Relaxed structures from a DFT study of interstitial Ga near the interface of amorphous Al2O3 on amorphous InGa3Zn2O8

They can include metastable forms and reference structures, such as a clean host or a free molecule. Learned potentials proposed many of the starting structures, and made any amorphous part.

A periodic cell (Al52Ga31In10O158Zn20, charge +3), relaxed in r2SCAN:
271
Lattice="11 0 0 0 11 0 0 0 25.3497" pbc="T T T"
Ga 8.399 4.011 0.236
O 7.954 9.433 0.18
O 0.33 9.947 0.294
In 2.56 3.941 0.463
O 5.616 7.19 0.634
Zn 3.667 0.699 0.726
Zn 7.71 0.438 0.77
Ga 5.562 5.243 0.989
Ga 3.503 7.394 0.974
Ga 9.639 9.133 0.96
O 3.712 5.511 1.15
O 9.024 5.532 1.142
O 5.9 3.219 1.213
O 1.571 7.765 1.18
In 0.068 6.233 1.314
O 8.989 2.865 1.566
O 3.049 2.321 1.669
Zn 10.926 2.89 1.722
O 3.356 10.09 1.7
O 0.399 1.027 1.785
Zn 1.501 9.732 1.919
O 6.32 0.364 2.138
O 9.035 10.603 2.13
O 0.873 4.449 2.283
O 9.9 7.837 2.328
Ga 6.054 2.093 2.624
O 6.035 5.526 2.798
Zn 8.345 6.436 2.768
O 3.988 7.826 2.76
O 7.266 8.032 2.975
Ga 10.335 0.394 3.195
Zn 8.692 3.672 3.274
Ga 2.846 2.011 3.447
Ga 5.664 7.297 3.356
Ga 3.899 9.846 3.431
In 7.312 10.028 3.447
O 0.422 9.847 3.597
O 0.959 6.704 3.768
O 7.311 2.437 3.918
O 4.668 2.531 3.853
Zn 4.802 4.574 3.903
Ga 10.755 8.088 3.959
O 2.899 0.331 4.086
Ga 1.308 4.799 4.057
O 10.019 1.894 4.265
O 8.722 5.251 4.281
Zn 2.804 7.133 4.256
O 5.462 9.761 4.384
O 1.782 2.948 4.563
O 3.131 5.229 4.653
O 8.695 10.687 4.897
O 2.994 8.889 5
Zn 1.672 10.341 5.126
Ga 8.317 1.523 5.202
O 5.242 7.209 5.166
Ga 5.463 2.425 5.574
O 5.892 4.229 5.603
O 10.062 7.988 5.615
O 0.53 4.708 5.784
Zn 10.674 2.945 5.858
Ga 4.659 8.831 5.958
O 6.658 1.14 6.111
In 7.786 5.003 6.179
Zn 4.786 5.84 6.384
O 8.738 2.879 6.476
In 2.427 3.843 6.522
Zn 10.747 6.309 6.588
In 9.083 9.529 6.646
O 4.012 2.391 6.724
O 0.614 10.283 6.673
O 4.525 10.426 6.976
O 7.049 9.12 7.163
O 0.923 2.464 7.409
Ga 6.309 10.787 7.369
O 9.168 5.757 7.458
O 1.339 7.023 7.461
O 6.303 5.953 7.623
Zn 1.508 0.62 7.688
O 3.642 5.047 7.726
O 4.217 8.009 7.733
Ga 0.872 8.729 7.734
O 8.773 0.214 8.017
Ga 4.393 1.871 8.44
In 7.974 2.191 8.411
O 10.109 8.832 8.392
Zn 2.903 6.688 8.649
Ga 3.842 9.739 8.639
O 6.075 1.125 8.689
In 6.156 7.771 8.739
O 3.084 0.689 8.872
Ga 5.41 4.771 8.913
O 2.04 9.4 8.946
O 7.088 3.948 9.101
Ga 0.33 2.698 9.184
Zn 8.736 5.107 9.202
O 9.603 3.194 9.449
O 5.446 9.643 9.631
O 0.187 0.83 9.651
O 4.456 3.232 9.669
Ga 9.527 10.892 9.715
O 1.608 3.884 9.787
Ga 9.499 7.819 9.782
O 4.854 6.256 9.907
O 7.783 7.207 9.9
O 10.139 6.193 10.27
Zn 1.824 10.974 10.301
Zn 6.228 0.211 10.545
O 8.152 0.952 10.515
O 2.278 6.85 10.681
Ga 3.036 3.244 10.827
O 9.74 9.391 10.876
In 0.791 5.359 11.113
O 2.888 9.814 11.362
In 9.051 2.624 11.514
O 2.338 1.68 11.553
Zn 7.647 6.259 11.641
Ga 4.236 6.372 11.653
O 10.921 3.497 11.925
Ga 2.145 8.285 11.899
O 5.172 1.014 12.008
O 3.443 4.622 12.019
O 8.104 4.443 12.087
O 5.914 6.871 12.364
Zn 3.539 0.168 12.542
O 10.152 1.054 12.704
Ga 9.781 8.883 12.654
Ga 0.959 1.428 12.818
O 8.37 7.736 12.88
O 0.548 8.206 12.924
O 3.419 7.483 13.008
O 0.693 5.548 13.245
Ga 5.974 1.914 13.334
O 7.832 2.03 13.42
Ga 6.632 8.208 13.444
O 1.861 0.001 13.608
Al 0.049 3.983 13.635
O 5.903 3.709 13.712
O 6.532 10.023 13.716
Al 7.742 4.077 13.765
Zn 4.029 4.237 13.762
Ga 8.971 0.651 14.089
O 1.16 2.706 14.083
Al 0.682 6.958 14.228
O 9.639 9.905 14.19
O 9.479 3.87 14.46
O 7.505 5.543 14.818
Al 3.693 7.531 14.799
O 5.391 1.375 15.081
O 4.164 5.745 15.06
O 5.786 7.617 15.082
O 10.27 7.214 15.227
O 3.317 9.307 15.195
Al 6.327 10.843 15.235
O 2.046 6.851 15.296
Al 1.945 10.496 15.274
O 3.227 3.467 15.515
Al 5.866 5.791 15.61
O 7.989 0.355 15.72
Al 9.937 8.957 15.67
Al 1.476 2.612 15.847
Al 8.706 6.495 15.813
O 0.799 4.364 15.934
Al 2.477 5.189 15.897
O 8.318 8.275 16.107
O 0.534 9.695 16.143
O 2.231 1.016 16.152
Al 4.741 2.728 16.168
Al 9.819 3.604 16.192
O 10.692 2.052 16.305
O 5.793 4.149 16.52
O 5.724 9.833 16.516
Al 6.603 8.249 16.709
O 8.131 2.844 16.795
Al 4.064 9.37 16.821
O 9.117 5.109 16.951
O 6.889 6.384 17.113
O 4.23 7.668 17.114
Al 8.015 1.167 17.32
Al 7.37 4.367 17.324
O 4.324 1.972 17.683
O 2.766 5.338 17.651
O 2.849 10.194 17.688
O 1.577 2.699 17.944
Al 1.122 9.563 17.91
Al 2.701 1.054 17.985
Al 10.893 1.725 18.048
Al 3.057 6.999 18.218
O 1.518 7.834 18.201
O 9.39 0.633 18.317
O 6.606 0.656 18.267
O 6.989 8.552 18.434
Al 1.569 4.387 18.541
O 10.434 9.024 18.505
O 0.944 0.339 18.636
O 9.921 3.12 18.737
O 0.209 5.482 18.75
Al 7.389 6.853 18.904
O 7.58 4.743 19.05
Al 9.496 4.961 19.013
Al 10.928 7.311 19.047
Al 5.206 1.577 19.197
O 9.141 6.761 19.175
Al 6.482 10.096 19.305
Al 9.553 10.229 19.415
O 4.839 9.372 19.585
O 3.431 0.968 19.731
O 3.605 6.874 19.879
O 6.084 6.444 20.033
O 6.104 2.885 20.143
O 2.181 4.364 20.242
O 8.025 10.114 20.227
Al 1.106 0.265 20.506
Ga 9.733 2.616 20.53
Al 6.284 4.705 20.52
O 2.153 9.787 20.511
O 5.766 0.433 20.566
O 0.511 2.075 20.564
Al 5.085 7.881 20.614
O 0.51 7.399 20.726
Al 3.893 10.447 20.708
O 9.623 4.443 20.828
O 10.487 10.579 20.848
Al 3.236 5.613 21.012
Al 1.575 3.177 21.396
O 4.598 4.59 21.43
Al 6.635 1.716 21.455
Al 1.945 8.291 21.554
O 6.408 8.528 21.613
O 8.461 1.97 21.731
O 3.778 8.484 21.85
Al 0.498 6.027 21.878
Al 7.699 9.584 21.879
O 7.25 5.018 22.09
O 2.193 6.427 22.179
O 1.224 0.399 22.305
O 2.861 2.514 22.376
O 0.643 4.247 22.442
Al 8.96 4.854 22.377
O 4.07 0.015 22.507
Al 10.774 10.255 22.621
Al 4.351 3.413 22.724
O 9.93 6.309 22.675
O 9.211 9.16 22.706
O 7.158 0.096 22.831
O 5.847 2.484 22.847
O 0.931 8.865 23.027
Al 2.649 0.864 23.118
O 4.988 6.471 23.285
Al 8.535 1.221 23.433
Al 6.549 5.881 23.494
Al 4.309 8.033 23.468
Al 9.316 7.658 23.623
Al 5.481 10.85 23.592
O 10.089 0.503 23.868
O 9.358 3.988 23.896
O 7.661 7.169 24.04
Al 0.132 4.008 24.123
O 5.51 9.194 24.168
O 4.218 3.553 24.463
O 2.996 8.127 24.627
O 2.209 0.601 24.755
O 7.68 1.949 24.795
Al 5.852 2.636 24.801
O 6.72 4.654 24.825
Al 1.178 8.454 24.802
O 5.215 0.938 24.925
O 1.007 5.223 25.006
O 10.391 7.762 24.999
O 0.554 2.614 25.06
Al 6.698 8.274 25.122
Al 0.504 0.785 25.284

A periodic cell (Al52Ga31In10O158Zn20, charge +3), relaxed in r2SCAN:
271
Lattice="11 0 0 0 11 0 0 0 25.3497" pbc="T T T"
Ga 8.438 4.012 0.216
O 7.957 9.406 0.165
O 0.297 9.909 0.315
In 2.566 3.942 0.473
Zn 3.617 0.681 0.726
O 5.695 7.152 0.67
Zn 7.678 0.395 0.809
Ga 9.63 9.116 0.934
Ga 5.584 5.223 0.992
Ga 3.49 7.365 0.995
O 9.034 5.539 1.117
O 5.87 3.192 1.225
O 3.731 5.498 1.177
In 0.068 6.213 1.216
O 1.567 7.752 1.177
O 9.005 2.867 1.548
O 3.015 2.299 1.666
Zn 10.945 2.897 1.67
O 3.333 10.063 1.694
O 0.373 1.023 1.767
Zn 1.482 9.702 1.931
O 9.015 10.578 2.139
O 6.293 0.336 2.169
O 0.881 4.462 2.247
O 9.922 7.815 2.272
Ga 6.045 2.076 2.636
O 6.053 5.501 2.812
Zn 8.361 6.408 2.762
O 4.003 7.817 2.761
O 7.301 8.005 3.05
Ga 10.319 0.394 3.183
Zn 8.715 3.635 3.273
Ga 5.68 7.275 3.353
Ga 3.898 9.834 3.426
Ga 2.838 2.005 3.452
In 7.312 10.01 3.483
O 0.401 9.841 3.592
O 0.977 6.709 3.784
O 7.312 2.422 3.919
O 4.659 2.524 3.862
Zn 4.808 4.566 3.912
Ga 10.747 8.069 3.929
Ga 1.297 4.806 4.035
O 2.889 0.319 4.075
O 10.007 1.895 4.256
O 8.748 5.223 4.272
Zn 2.823 7.12 4.284
O 5.453 9.751 4.393
O 1.758 2.946 4.548
O 3.127 5.207 4.65
O 8.704 10.687 4.915
O 2.992 8.888 5.003
Zn 1.657 10.325 5.113
Ga 8.314 1.518 5.216
O 5.215 7.197 5.163
Ga 5.465 2.418 5.579
O 5.907 4.22 5.615
O 10.052 7.987 5.589
Zn 10.689 2.942 5.844
O 0.53 4.712 5.773
Ga 4.656 8.829 5.964
O 6.655 1.127 6.111
In 7.813 4.99 6.172
Zn 4.815 5.835 6.404
O 8.751 2.868 6.491
In 2.435 3.87 6.504
Zn 10.757 6.324 6.573
O 4.003 2.396 6.718
In 9.104 9.529 6.66
O 0.624 10.287 6.68
O 4.536 10.424 6.985
O 7.07 9.123 7.175
O 0.94 2.471 7.407
O 1.367 7.028 7.432
Ga 6.319 10.786 7.391
O 9.189 5.746 7.454
O 6.331 5.949 7.636
Zn 1.545 0.631 7.661
O 3.653 5.054 7.733
Ga 0.892 8.728 7.735
O 4.238 8.009 7.752
O 8.787 0.218 8.05
Ga 4.4 1.887 8.434
In 7.999 2.211 8.444
O 10.13 8.795 8.381
O 6.087 1.152 8.686
Zn 2.909 6.687 8.652
Ga 3.861 9.739 8.652
In 6.183 7.774 8.751
O 3.099 0.696 8.862
Ga 5.447 4.782 8.939
O 2.054 9.401 8.951
Ga 0.355 2.707 9.179
O 7.122 3.964 9.152
Zn 8.757 5.136 9.212
O 9.64 3.22 9.484
O 5.487 9.67 9.617
O 0.201 0.852 9.689
O 4.479 3.246 9.664
O 1.613 3.903 9.807
Ga 9.517 7.829 9.796
Ga 9.53 10.94 9.754
O 4.895 6.263 9.935
O 7.804 7.199 9.924
O 10.166 6.206 10.288
Zn 1.846 10.983 10.292
Zn 6.242 0.246 10.543
O 8.158 1.013 10.537
O 2.305 6.853 10.683
Ga 3.065 3.283 10.824
O 9.72 9.419 10.872
In 0.797 5.352 11.152
O 2.961 9.828 11.325
O 2.379 1.709 11.524
In 9.09 2.671 11.554
Zn 7.652 6.285 11.691
Ga 4.248 6.402 11.672
Ga 2.182 8.317 11.869
O 5.216 1.011 12.041
O 10.972 3.485 12.038
O 3.475 4.642 12.034
O 8.148 4.477 12.158
O 5.921 6.954 12.381
Zn 3.541 0.211 12.519
O 10.155 1.067 12.708
Ga 0.952 1.515 12.749
Ga 9.784 8.947 12.659
O 8.386 7.78 12.923
O 0.565 8.265 12.871
O 3.398 7.49 13.035
O 0.704 5.574 13.253
Ga 6.021 1.906 13.367
O 1.833 0.024 13.52
O 7.874 2.07 13.512
Ga 6.645 8.277 13.48
O 5.926 3.708 13.737
Al 0.113 4.015 13.796
Al 7.791 4.074 13.834
Zn 4.06 4.253 13.777
O 6.635 10.084 13.832
O 1.232 2.679 14.095
Ga 9.05 0.736 14.175
Al 0.729 7.024 14.164
O 9.633 9.965 14.203
O 9.506 3.897 14.586
O 7.497 5.587 14.823
Al 3.679 7.551 14.846
O 5.478 1.405 15.132
O 4.155 5.761 15.085
O 10.31 7.299 15.14
O 5.782 7.661 15.105
O 3.33 9.355 15.152
Al 1.957 10.521 15.173
O 2.027 6.872 15.299
Al 6.422 10.898 15.353
O 3.258 3.494 15.553
Al 5.857 5.839 15.618
Al 8.781 6.544 15.671
Al 9.951 9.003 15.651
Al 1.545 2.571 15.844
O 0.783 4.359 15.792
O 8.097 0.434 15.884
Al 2.444 5.201 15.898
O 2.333 0.983 16.095
O 8.345 8.281 16.092
O 0.557 9.733 16.087
Al 4.801 2.768 16.165
O 10.742 2.014 16.368
Al 9.98 3.716 16.372
O 5.851 4.178 16.511
O 5.734 9.844 16.567
Al 6.654 8.274 16.715
Al 4.053 9.389 16.789
O 9.14 5.312 16.919
O 8.252 2.993 16.989
O 4.037 7.67 17.028
O 6.779 6.438 17.15
Al 7.421 4.536 17.295
Al 8.072 1.337 17.439
O 4.433 1.947 17.658
O 2.427 5.401 17.667
O 2.866 10.192 17.715
Al 1.094 9.656 17.833
Al 2.798 1.063 17.924
O 1.777 2.688 17.853
Al 0.112 1.917 18.132
Al 2.881 7.04 18.18
O 1.348 7.919 18.235
O 6.697 0.676 18.325
O 10.56 3.72 18.261
O 10.315 9.25 18.445
O 7.004 8.581 18.451
O 0.945 0.347 18.586
Al 1.352 4.345 18.634
O 9.401 1.161 18.789
Al 7.359 6.87 18.915
O 7.606 4.865 19.03
Al 9.525 5.045 19.096
Al 5.253 1.622 19.199
O 9.137 6.851 19.192
Al 10.812 7.59 19.19
Al 6.486 10.091 19.337
Al 9.541 10.4 19.486
O 0.261 5.684 19.566
O 4.829 9.402 19.599
O 3.43 1.027 19.709
O 3.589 6.858 19.767
O 6.159 2.909 20.148
O 6.069 6.464 20.058
O 0.483 2.135 20.247
O 2.267 4.189 20.181
O 8.027 10.177 20.267
Al 1.177 0.315 20.444
Ga 9.629 2.2 20.513
Al 6.296 4.731 20.53
O 5.736 0.468 20.585
O 9.387 4.015 20.639
Al 5.037 7.881 20.594
O 2.218 9.872 20.589
Al 3.935 10.543 20.693
O 0.358 7.852 20.84
Al 3.201 5.559 20.871
O 10.499 10.747 20.874
Al 1.54 3.093 21.36
O 4.601 4.632 21.412
Al 0.396 6.079 21.411
Al 6.592 1.744 21.5
Al 1.94 8.36 21.602
O 6.392 8.548 21.561
O 8.404 1.839 21.834
O 2.053 6.4 21.921
O 3.772 8.349 21.875
Al 7.697 9.556 21.905
O 7.292 4.95 22.069
O 1.199 0.67 22.219
O 0.489 4.162 22.28
Al 9.02 4.651 22.253
O 2.871 2.581 22.404
O 9.859 6.223 22.357
O 4.047 10.997 22.512
Al 10.802 10.308 22.621
O 9.259 9.14 22.65
Al 4.346 3.5 22.751
O 5.819 2.512 22.871
O 7.113 10.996 22.909
Al 2.653 0.915 23.114
O 1.049 9.063 23.079
O 5.056 6.378 23.37
Al 8.479 1.099 23.506
Al 6.639 5.814 23.489
Al 9.385 7.557 23.458
Al 4.33 7.921 23.484
Al 5.435 10.774 23.628
O 10.086 0.466 23.884
O 9.376 3.996 23.881
Al 0.167 3.985 24.022
O 7.727 7.142 23.979
O 5.499 9.113 24.176
O 4.222 3.563 24.495
O 2.999 8.023 24.618
O 2.174 0.547 24.724
O 7.648 1.885 24.829
Al 5.832 2.605 24.82
O 6.757 4.609 24.838
O 10.459 7.682 24.849
Al 1.193 8.452 24.792
O 5.165 0.909 24.922
O 1.05 5.177 24.936
O 0.546 2.594 25.012
Al 6.741 8.21 25.09
Al 0.484 0.769 25.281

A periodic cell (Al52Ga31In10O158Zn20, charge +2, net moment 1 μB), relaxed in r2SCAN:
271
Lattice="11 0 0 0 11 0 0 0 25.3497" pbc="T T T"
Ga 8.437 4.02 0.219
O 7.961 9.406 0.151
O 0.298 9.905 0.309
In 2.559 3.935 0.483
O 5.681 7.141 0.636
Zn 3.618 0.67 0.736
Zn 7.692 0.407 0.821
Ga 9.629 9.117 0.936
Ga 5.577 5.215 0.997
Ga 3.491 7.364 0.994
O 9.035 5.547 1.105
O 5.866 3.19 1.224
O 3.725 5.495 1.169
In 0.074 6.209 1.229
O 1.569 7.75 1.172
O 9.003 2.866 1.538
O 3.017 2.288 1.665
Zn 10.94 2.881 1.683
O 3.337 10.04 1.681
O 0.369 1.009 1.772
Zn 1.479 9.703 1.935
O 9.018 10.578 2.129
O 6.292 0.334 2.163
O 0.892 4.446 2.236
O 9.921 7.815 2.267
Ga 6.042 2.073 2.64
O 6.05 5.502 2.809
Zn 8.359 6.407 2.759
O 4.006 7.803 2.76
O 7.291 8.01 3.006
Ga 10.31 0.383 3.205
Zn 8.735 3.623 3.282
Ga 5.684 7.274 3.367
Ga 3.898 9.816 3.419
Ga 2.84 1.997 3.455
In 7.313 10.009 3.486
O 0.403 9.832 3.594
O 0.972 6.696 3.753
O 7.318 2.424 3.906
O 4.657 2.518 3.864
Zn 4.811 4.563 3.922
Ga 10.745 8.059 3.93
Ga 1.298 4.791 4.032
O 2.889 0.302 4.058
O 10.003 1.917 4.241
O 8.748 5.227 4.263
Zn 2.813 7.111 4.283
O 5.455 9.727 4.383
O 1.759 2.938 4.545
O 3.124 5.206 4.646
O 8.734 10.694 4.891
O 2.998 8.874 5
Zn 1.665 10.313 5.117
Ga 8.309 1.52 5.213
O 5.234 7.184 5.173
Ga 5.454 2.408 5.59
O 5.904 4.21 5.616
O 10.046 7.975 5.586
O 0.524 4.711 5.764
Zn 10.679 2.942 5.854
Ga 4.665 8.818 5.967
O 6.646 1.101 6.079
In 7.816 4.991 6.168
Zn 4.821 5.823 6.416
O 8.737 2.869 6.489
In 2.428 3.873 6.515
Zn 10.758 6.321 6.579
O 3.989 2.384 6.721
In 9.11 9.53 6.658
O 0.633 10.277 6.686
O 4.539 10.415 6.982
O 7.069 9.112 7.158
O 0.932 2.472 7.406
O 1.371 7.02 7.433
Ga 6.327 10.78 7.389
O 9.193 5.739 7.461
Zn 1.555 0.638 7.645
O 6.341 5.933 7.645
O 3.657 5.047 7.744
O 4.245 7.998 7.749
Ga 0.897 8.721 7.747
O 8.775 0.213 8.049
Ga 4.394 1.88 8.439
O 10.133 8.789 8.386
In 7.997 2.216 8.451
O 6.087 1.15 8.677
Zn 2.914 6.683 8.655
In 6.192 7.769 8.749
Ga 3.865 9.731 8.651
O 3.097 0.679 8.866
Ga 5.455 4.774 8.956
O 2.065 9.369 8.971
Ga 0.356 2.696 9.184
O 7.127 3.962 9.202
Zn 8.761 5.133 9.219
O 9.643 3.22 9.489
O 5.49 9.663 9.616
O 0.197 0.844 9.699
O 4.482 3.235 9.675
O 1.615 3.895 9.815
Ga 9.52 7.824 9.803
Ga 9.524 10.932 9.756
O 4.9 6.262 9.942
O 7.805 7.197 9.937
O 10.165 6.201 10.308
Zn 1.837 10.961 10.287
Zn 6.244 0.239 10.541
O 8.153 1.008 10.545
O 2.317 6.847 10.7
Ga 3.066 3.274 10.832
O 9.719 9.41 10.885
In 0.802 5.346 11.155
O 2.958 9.827 11.342
O 2.377 1.704 11.538
In 9.079 2.672 11.549
Zn 7.647 6.274 11.693
Ga 4.239 6.401 11.672
Ga 2.179 8.315 11.879
O 10.965 3.479 12.045
O 3.476 4.638 12.042
O 5.22 1.005 12.051
O 8.144 4.473 12.185
O 5.916 6.941 12.397
Zn 3.535 0.217 12.52
O 10.146 1.066 12.719
Ga 9.78 8.932 12.665
Ga 0.944 1.508 12.75
O 0.565 8.257 12.892
O 8.386 7.759 12.953
O 3.393 7.486 13.052
O 0.714 5.561 13.269
Ga 6.017 1.901 13.377
O 1.826 0.021 13.533
O 7.869 2.069 13.544
Ga 6.642 8.266 13.487
O 5.921 3.7 13.772
Al 0.104 4.004 13.791
Zn 4.057 4.249 13.781
O 6.635 10.071 13.849
Al 7.789 4.059 13.855
O 1.219 2.671 14.107
Ga 9.048 0.726 14.182
Al 0.733 7.013 14.175
O 9.63 9.953 14.213
O 9.51 3.902 14.606
O 7.496 5.566 14.858
Al 3.676 7.543 14.854
O 5.476 1.395 15.149
O 4.151 5.753 15.101
O 5.781 7.649 15.12
O 10.316 7.285 15.158
O 3.326 9.346 15.169
Al 1.954 10.514 15.18
O 2.026 6.865 15.319
Al 6.422 10.89 15.365
O 3.254 3.484 15.564
Al 5.851 5.83 15.634
Al 8.787 6.532 15.681
Al 9.951 8.992 15.657
O 0.787 4.349 15.822
O 8.096 0.42 15.901
Al 1.542 2.564 15.851
Al 2.444 5.191 15.91
O 2.328 0.974 16.108
O 8.348 8.266 16.108
O 0.555 9.725 16.099
Al 4.8 2.761 16.171
O 10.741 2.007 16.382
Al 9.987 3.711 16.384
O 5.842 4.171 16.536
O 5.733 9.835 16.58
Al 6.654 8.264 16.723
Al 4.052 9.382 16.802
O 9.146 5.308 16.945
O 8.251 2.99 16.998
O 4.04 7.664 17.046
O 6.773 6.431 17.169
Al 7.418 4.532 17.302
Al 8.069 1.332 17.445
O 4.43 1.938 17.667
O 2.434 5.393 17.681
O 2.864 10.185 17.728
Al 1.092 9.648 17.842
Al 2.796 1.056 17.932
O 1.777 2.679 17.868
Al 0.112 1.91 18.142
Al 2.88 7.033 18.19
O 1.346 7.912 18.244
O 6.696 0.671 18.334
O 10.559 3.71 18.275
O 7.004 8.575 18.461
O 10.314 9.242 18.456
O 0.94 0.339 18.595
Al 1.35 4.338 18.639
O 9.399 1.157 18.797
Al 7.356 6.864 18.926
O 7.603 4.857 19.04
Al 9.522 5.043 19.096
Al 5.253 1.613 19.204
O 9.132 6.847 19.207
Al 10.809 7.584 19.199
Al 6.484 10.082 19.347
Al 9.543 10.397 19.492
O 0.259 5.68 19.568
O 4.823 9.394 19.599
O 3.424 1.019 19.718
O 3.586 6.852 19.777
O 6.064 6.455 20.065
O 6.162 2.897 20.152
O 2.26 4.184 20.189
O 0.479 2.127 20.255
O 8.029 10.18 20.271
Al 1.177 0.309 20.451
Ga 9.625 2.201 20.515
Al 6.295 4.721 20.534
O 5.731 0.458 20.589
O 9.387 4.015 20.643
Al 5.034 7.874 20.597
O 2.213 9.864 20.591
Al 3.93 10.53 20.699
O 0.357 7.843 20.848
Al 3.2 5.551 20.879
O 10.501 10.738 20.88
Al 1.536 3.086 21.367
O 4.598 4.614 21.404
Al 0.396 6.069 21.418
Al 6.592 1.73 21.506
O 6.394 8.552 21.547
Al 1.938 8.354 21.608
O 8.403 1.834 21.836
O 2.054 6.396 21.926
O 3.771 8.356 21.876
Al 7.698 9.553 21.908
O 7.289 4.944 22.07
O 1.201 0.667 22.223
O 0.489 4.159 22.284
Al 9.015 4.648 22.256
O 2.869 2.575 22.407
O 9.856 6.219 22.357
O 4.044 10.993 22.514
Al 10.801 10.304 22.627
O 9.258 9.134 22.651
Al 4.345 3.492 22.753
O 5.816 2.505 22.87
O 7.108 10.997 22.903
Al 2.653 0.911 23.122
O 1.05 9.061 23.079
O 5.053 6.377 23.328
Al 8.478 1.097 23.51
Al 6.633 5.811 23.49
Al 9.383 7.552 23.462
Al 4.33 7.918 23.485
Al 5.433 10.773 23.63
O 10.083 0.462 23.882
O 9.373 3.988 23.879
Al 0.164 3.979 24.028
O 7.722 7.14 23.973
O 5.503 9.11 24.168
O 4.22 3.563 24.494
O 2.997 8.016 24.611
O 2.173 0.54 24.728
O 7.64 1.88 24.826
Al 5.828 2.603 24.823
O 6.753 4.606 24.834
O 10.463 7.675 24.843
Al 1.192 8.446 24.794
O 5.154 0.909 24.917
O 1.047 5.174 24.934
O 0.542 2.584 25.01
Al 6.743 8.21 25.092
Al 0.484 0.763 25.29
